Simulation summary

1. NaHfPS (R3m): HSE06 atomic volume 20.7 A^3/atom
2. Ba2Si (Pnma): PBE atomic volume 38.5 A^3/atom
3. Be2PO2F5 (P1): PBE atomic volume 23.1 A^3/atom
4. TiTaC2 (P6_3/mmc): r2SCAN atomic volume 10.6 A^3/atom
5. SrBeSi (P6_3/mmc): r2SCAN atomic volume 21.6 A^3/atom
6. U3Rh4Ge4 (Immm): r2SCAN atomic volume 18.1 A^3/atom
7. K2NiBi2 (Cmcm): PBE atomic volume 33.9 A^3/atom
8. LiMn2NSe (P4/mmm): r2SCAN atomic volume 13.9 A^3/atom